{"compound": "Al(N(CH3)2)F(ad) dissociation to Al(N(CH3)2)(ad) + F(ad) over RhAl(110) (Al/Rh termination)", "method": "RPBE//rev-vdW-DF2", "transition-state energy relative to the adsorbed reactant [eV]": 0.83}
{"compound": "bare Pt(111)", "system": "reaction BuPO3H2 → O2P(OH)Bu* + H* (by O-H scission; BuPO3H2 = butylphosphonic acid), 1.07 nm² cell", "method": "r²SCAN+rVV10", "remark": "this method missed its lab check on barriers; its electronic state is in doubt", "activation energy from the adsorbed state [eV]": 0.66, "energy of the transition state with respect to the separated reactants [eV]": -0.97}
{"compound": "bare W(110)", "system": "reaction AcOH → C2H3O2* + H* (by C-H scission; AcOH = acetic acid), 1.13 nm² cell", "method": "r²SCAN+rVV10", "Bader net atomic charge of the reacting C at the saddle point [e]": -0.13, "Bader net atomic charge of the reacting H at the saddle point [e]": -0.18}
{"compound": "(101)-oriented alpha-cristobalite SiO2 with 4.9 Q3 Si-OH surface sites per nm²", "system": "band of the O-H stretch of weakly hydrogen-bonded OH bonded to Si (the higher in wavenumber of 2 such; one mode per cell) at the reacting site before the step O-HfCl3* + NH3 → O-HfCl2(NH2)* + HCl (earlier: HfCl4 binds at O-H and loses Cl as HCl), 1.6 nm² surface cell", "method": "rev-vdW-DF2", "remark": "such values missed their lab check in r2SCAN+rVV10", "harmonic wavenumber [cm⁻¹]": 3642}
{"compound": "hydroxylated α-Al2O3(0001) surface with 15.3 bridging OH groups per nm²", "system": "C atom (in C12H27HfO3; bonded to 3 H and C; one of 9 alike) of the adsorbed product of the step O-H* + Hf(OtBu)4 → O-Hf(OtBu)3* + tBuOH, adsorbed at an areal density of 0.73/nm²", "method": "r²SCAN on r²SCAN+rVV10 geometries", "remark": "the product may have lower forms", "net Bader charge of the carbon atom in the ground state [e]": 0.00, "atoms-in-molecules (AIM) charge on C with the core vacancy present and its charge counted [e]": -1.12, "change in adsorbate Bader electron population from the ground state to the core-hole state (overestimates electron transfer)": 0.09, "highest minus lowest initial-state C 1s core-level shift (CLS) among like atoms [eV]": 0.39}
{"compound": "gaseous WOBr2⁺", "system": "doublet, cation of: dibromooxotungsten", "method": "ωB97X-D3(BJ)", "W Hirshfeld charge [e]": 0.84, "O Hirshfeld charge [e]": -0.17, "Hirshfeld net atomic charge on each bromine [e]": 0.16, "Hirshfeld spin on W": 0.98, "Hirshfeld spin on O": -0.02, "Hirshfeld Nα − Nβ for each Br atom": 0.02}
{"compound": "bare Mo(110)", "system": "HfCl4 adsorbed on a full inhibitor layer of bis(dimethylamino)dimethylsilane (bound by SiMe2(NMe2)2 → SiC6H17N2* + ½ H2; 2.0 per nm²), 1.54 nm² cell", "method": "transition-state theory on rev-vdW-DF2//r²SCAN+rVV10", "remark": "not checked against measurements; it binds more strongly between the inhibitors; rates may be too high at low temperature; with estimated vibrations", "log10 of the rate constant for non-dissociative desorption in s⁻¹ at 150 °C": 12.5}
{"compound": "monoclinic Ga2O3", "system": "V_O, fourfold-coordinated O site, neutral, defect concentration 1×10²⁰ cm⁻³", "method": "HSE06 (partly with r²SCAN force constants) + T-matrix and Boltzmann transport", "remark": "the same calculation in r2SCAN missed its lab check; a lower structure may have been missed; this charge state may not be the stable one", "mean phonon relaxation rate due to defect scattering at 1.5 THz [ns⁻¹]": 5.9, "mean phonon relaxation rate due to defect scattering at 2 THz [ns⁻¹]": 56, "mean phonon relaxation rate due to defect scattering at 3 THz [ns⁻¹]": 94, "mean phonon relaxation rate due to defect scattering at 4 THz [ns⁻¹]": 67, "mean phonon relaxation rate due to defect scattering at 6 THz [ns⁻¹]": 52}
{"compound": "Y-doped t-Hf0.5Zr0.5O2 (P42/nmc) with 6.25% cation substitution, 1.56% charge-compensating and 3.12% uncompensated O vacancies per O site", "system": "0 GPa, Hf15Zr15Y2O61 quasirandom supercell, single configuration", "method": "r²SCAN+rVV10", "remark": "not checked against measurements", "min(apc, bpc, cpc) [Å]": 5.079, "intermediate pseudo-cubic cell parameter [Å]": 5.082, "largest pseudocubic lattice parameter [Å]": 5.160}
{"compound": "amorphous In-Ga-Zn oxide (In:Ga:Zn = 5:1:6)", "system": "Zn atom (bonded to 5 O at 1.93 to 2.29 Å), defect-free, quenched sample 2", "method": "LAK on r²SCAN geometries", "remark": "such values missed their lab check; a learned potential made the glass", "zinc-67 quadrupolar coupling C_Q [MHz]": 18.4}
{"compound": "Fe adatom on freestanding 1H-MoS2 (monolayer) with one Mo atom substituted by Nb", "system": "at the relaxed adatom position", "method": "r²SCAN+rVV10", "remark": "this method missed its lab check", "absolute out-of-plane displacement from the sheet mid-plane [Å]": 2.65}
{"compound": "cubic CeO2", "space_group": "Fm-3m, no. 225", "system": "fluorite structure, (001)[110] shear, other stress components relaxed", "method": "RPBE", "remark": "the same calculation in r2SCAN missed its lab check; in r2SCAN an instability sets in before the peak", "ideal shear strength (ISS) taken as the first peak in true stress [GPa]": 6.60}
{"compound": "surface reaction B2_ads → 2 B_ads at the Al/Ir-terminated (110) surface of IrAl", "method": "harmonic transition-state theory on r²SCAN+rVV10//rev-vdW-DF2", "remark": "the same calculation in rev-vdW-DF2 missed its lab check on barriers", "log₁₀ of the forward rate constant kf (s⁻¹) at 200 °C": 0.5, "log₁₀ of the forward rate constant kf (s⁻¹) at 300 °C": 2.8, "log₁₀ of the forward rate constant kf (s⁻¹) at 400 °C": 4.4, "log10 of the backward rate constant in site⁻¹ s⁻¹ at 300 °C and unit coverages": -6.2}
{"compound": "the gas-phase reaction GeH3(NHtBu) → GeH3(NH2) + Me2C=CH2", "method": "r²SCAN-D4//PBE0-D3(BJ)", "remark": "not checked against measurements", "298 K reaction enthalpy [kJ mol⁻¹]": 61.3}
{"compound": "P_Se adjacent to V_Se in the same Se plane, free-standing 2H-WSe2 single layer", "method": "rev-vdW-DF2", "remark": "such values missed their lab check", "acceptor ionization energy (0/-) [eV]": 0.49, "acceptor level (0/-) below Ec [eV]": 1.11, "ε(0/-1) vs. vacuum [eV]": -4.83}
{"compound": "orthorhombic RhScSi2", "space_group": "Pnma, no. 62", "system": "geometry optimized at the r²SCAN level, axis convention b < a < c", "method": "r²SCAN + SOC", "Sharvin conductance per unit area through the (001) plane [×10¹⁵ S/m²]": 0.0877, "Sharvin conductance per unit area through the (100) plane [×10¹⁵ S/m²]": 0.182, "Sharvin conductance per unit area through the (010) plane [×10¹⁵ S/m²]": 0.260, "Sharvin conductance per unit area through the (110) plane [×10¹⁵ S/m²]": 0.248, "Sharvin conductance per unit area through the (101) plane [×10¹⁵ S/m²]": 0.162, "Sharvin conductance per unit area through the (011) plane [×10¹⁵ S/m²]": 0.242}
{"compound": "surface reaction AlH(CH3)(a) → AlH(a) + CH3(a) over Al-terminated TiAl(110) (γ phase)", "method": "harmonic transition-state theory on rev-vdW-DF2", "remark": "this method missed its lab check on barriers; no saddle was found on the path", "log₁₀ of the forward rate constant kf (s⁻¹) at 200 °C": 8.2, "log₁₀ of the forward rate constant kf (s⁻¹) at 300 °C": 9.1, "log₁₀ of the forward rate constant kf (s⁻¹) at 400 °C": 9.8, "log10 of the backward rate constant in site⁻¹ s⁻¹ at 300 °C and unit coverages": 11.7}
{"compound": "a-InGaZnO4", "system": "O vacancy holding two H (charge +2)", "method": "r²SCAN", "remark": "not checked against measurements; a learned potential made the glass; without the cell's charged background, about 0.2 eV higher per unit of positive charge; with the core hole its sign may differ; some sites aren't minima in HSE06; some sites include a lasting rearrangement of the glass", "ΔBE(O 1s) (initial state, with defect minus without for the same atoms, mean over non-OH O at r ≤ 4 Å from the defect, 15-site average) [eV]": 0.14, "initial-state ΔEB(O 1s) (mean for non-hydroxyl O within 4 Å of the defect, referenced to the same atoms in the defect-free cell, lowest of 15 sites) [eV]": 0.04, "ΔBE(O 1s) (initial state, with defect minus without for the same atoms, mean over non-OH O at r ≤ 4 Å from the defect, max over 15 sites) [eV]": 0.28}
{"compound": "TiN(001)/a-HfO2/TiN(001) stack with 5.2 extra O atoms per nm²", "system": "N atom (bonded to 1 N at 1.34 Å and 3 Ti at 1.95 to 2.03 Å; 2.7 Å from the defect's centre; in the electrode's outer plane) at interstitial O (2.3 Å into the electrode from the electrode's outer plane) in a stack", "method": "PBEsol ΔSCF on r²SCAN geometries", "remark": "atoms' shifts narrowly missed their lab check; one small model of the interface; the stack has a lower, rebuilt form; includes a wider rearrangement of the stack", "EB(N 1s, with defect) − EB(N 1s, same atom without defect) [eV]": 0.94, "N 1s core-level shift in the initial-state approximation, with respect to the same atom in the absence of the defect [eV]": 0.60, "final-state component of the N 1s CLS vs. the same atom in the defect-free cell [eV]": 0.34}
{"compound": "the gas-phase dissociative electron attachment e⁻ + Cu(acac)(PH3) → Cu(PH3)⁻ (as loosely held pieces) + acac", "system": "acac: acetylacetonato", "method": "r²SCAN-D4//ωB97X-D3(BJ)", "remark": "not checked against measurements", "thermodynamic energy threshold E_thr at 0 K [eV]": 3.68}
{"compound": "gas-phase ion-pair formation e⁻ + SiMe2Cl2 → SiMeCl2⁺ + CH3⁻ + e⁻", "method": "ωB97M-V//ωB97X-D3(BJ)", "remark": "not checked against measurements", "thermodynamic energy threshold E_thr at 0 K [eV]": 11.14}
{"compound": "V_O–F complex near the a-SiO2/a-InGaZnO4 interface", "system": "3.1 Å from interface 2 on the amorphous InGaZnO4 side", "method": "HISS", "remark": "one site in one model; a lower structure may be missing; not checked against measurements", "passivation reaction energy referenced to F2 molecules, with the Fermi level at mid-gap of amorphous InGaZnO4 (negative = exothermic) [eV]": -3.82, "E_reaction (passivation by HF, −1/2 H2) at EF = E_midgap of a-InGaZnO4, negative for exothermic [eV]": -0.78}
{"compound": "one Ne atom on free-standing monolayer 1H-WSe2 with two Se vacancies, one in each face and as close as they can be", "system": "at the transition state for passing through", "method": "r²SCAN+rVV10", "remark": "bonds of the sheet break open; new bonds form within the sheet", "maximum guest harmonic frequency in the rigid-sheet approximation [cm⁻¹]": 268, "2nd largest harmonic wavenumber from the guest-only partial Hessian (sheet frozen) [cm⁻¹]": 171}
{"compound": "gaseous GeBr2I", "system": "name: dibromoiodogermyl radical", "method": "CCSD(T)//ωB97X-D3(BJ)", "remark": "not checked against measurements", "vertical IP [eV]": 8.68, "first adiabatic ionization energy [eV]": 7.87, "adiabatic electron affinity [eV]": 3.82}
{"compound": "hexagonal La2O3", "space_group": "P-3m1", "system": "F on O's site, charge 0, spin 1/2, on the O site with 6 La at a mean 2.73 Å, about C3v symmetry, nucleus: La with 7 O at 2.35 to 2.73 Å, 3.88 Å from the atom with the most spin, mean of 3 alike", "method": "r²SCAN on HSE06 geometries", "remark": "hardly checked against measurements for such a metal; this charge is never the stable one; the defect's images may have set the spin's place; the orbital term is left out, and may be large; the isotropic part lacks core polarization", "¹³⁹La isotropic hyperfine coupling constant [MHz]": 1.62, "b(¹³⁹La) (A∥ = a_iso + 2b) [MHz]": -0.07}
{"compound": "pristine monoclinic HfO2(001)", "system": "etch step *HfF2 + HF(g) → *HfF2-F + H (on 1 O) (HF splitting its H-F bond; once the site has reacted with 2 HF), 1.06 nm² supercell", "method": "ωB97M-V//r²SCAN+rVV10", "remark": "not checked against measurements; other bonds change too; the surface is metastable, as it has a lower form", "relative energy of the most energetically favourable product found for the same dissociation (separated reactants taken as zero, bonding possibly unlike that in the equation) [eV]": -1.72}
{"compound": "V_Ru on RuSi(210) (CsCl prototype, Si termination)", "system": "without reconstruction, thermodynamically most stable termination", "method": "PBEsol", "remark": "not checked against measurements; this ideal face wouldn't be stable in equilibrium", "E_f,eff (300 °C, stoichiometric bulk reference) [eV]": -0.12}
{"compound": "orthorhombic AlCu3", "space_group": "Pmmn, no. 59", "system": "V_Cu-V_Al divacancy, with b the longer of the a and b axes", "method": "RPBE + transition-state theory with r²SCAN vibrations", "remark": "the same calculation in r2SCAN missed its lab check on diffusion in compounds; its lowest form is 2 × Cu vacancy plus Cu on Al's site; a lower path may exist", "log10 of the defect diffusion coefficient along the a axis in cm²/s at 300 °C": -9.2}
{"compound": "PtSi thermal ALD (Pt(acac)2 → Si2H6) on PtSi(011) (Si-terminated, b < a < c)", "system": "doses: 10 Pa for 2 s then 100 Pa for 10 s, with 5 s purges, acac: acetylacetonate", "method": "a mean-field microkinetic model on optB88-vdW//rev-vdW-DF2 (worse than guessing on published processes)", "remark": "this model missed its lab check; the model has no sink for the precursor's carbon, so any that stays limits growth; saturation is unsure, as dense layers rebuild the surface; no growth of PtSi, with solid SiO2 favoured; that may be false, as this functional puts deposition too far uphill; not yet steady", "net areal density of Pt atoms added per cycle at 300 °C [atoms/nm²]": 0.00, "net areal density of Si atoms added per cycle at 300 °C [atoms/nm²]": 0.00}
{"compound": "reaction C2* → 2 C* on N-terminated ε-TaN(10-11)", "method": "rev-vdW-DF2", "remark": "a much lower path may exist", "C–C separation in the transition state of the bond undergoing scission [Å]": 2.70, "ν_imag of the transition state (magnitude, slab frozen) [cm⁻¹]": 176, "net atomic Bader charges summed over the adsorbate in the transition state [e]": -0.94, "ZPVE correction to the forward barrier height [eV]": -0.05}
{"compound": "polar orthorhombic Pca2₁ HfO2 with La on an Hf site paired with a vacant O site at the 180° domain wall on (100)", "system": "with the tetragonal pattern reversed and the polar layers in register, charge +1, defect at (0, 0, 0) and (0.25, -0.25, -0.25) of the non-polar parent's cell, 3-fold O site, one defect per 51 Å² of wall", "method": "r²SCAN+rVV10", "minimum La bond length at the lowest-energy domain-wall site [Å]": 2.18, "q_Bader(La) at the most stable domain-wall site [e]": 2.12, "min. La bond length (preferred domain) [Å]": 2.18, "q_Bader(La) in the preferred domain [e]": 2.12}
{"compound": "interstitial C at the Σ11 (113)[1-10] symmetric tilt grain boundary in fluorite CoSi2", "system": "1.07 solute atoms per nm²", "method": "r²SCAN", "remark": "not checked against measurements", "segregation energy from the same sort of site in bulk CoSi2 (negative if bound) at the most stable site [eV]": -1.27}